With transition-state theory on rev-vdW-DF2//r²SCAN+rVV10 (no better than guessing on published processes), we obtain for the initial uptake of dicarbonyl(cyclopentadienyl)cobalt with no inhibitor on pristine W(110) compared to a-SiO$_{2}$ with a surface OH density of 4.1 per nm² (precursor at 10 Pa) (remark: this method missed its lab check on sticking probabilities; first steps on ideal surfaces, not a film's selectivity; one patch of a glass that a learned potential made; the slab has a lower form; this approach missed its lab check on selectivity; uptake on SiO2 may be too low; uptake on W(110) may be too high) a log10 of the uptake rate ratio of W(110) to SiO$_{2}$ at 150 °C of 18.4, a log10 of the uptake rate ratio of W(110) to SiO$_{2}$ at 250 °C of 15.8 and a log10 of the uptake rate ratio of W(110) to SiO$_{2}$ at 350 °C of 13.9.